First-principles data

Crystal & Case & Method & Refractive index at 589 nm including spin-orbit coupling (for photon energies below the direct gap) & Optical birefringence at λ = 589 nm (spin-orbit interaction included, provided ħω is below the direct bandgap) \\
\hline
anti-CdCl2-type Cs$_{2}$O & gap: HSE06, wavelength: 589, thickness: 500 & PBE with spin-orbit coupling, by independent particles and with the shift to HSE06's gap, at 589 nm & 2.20 & 0.009 \\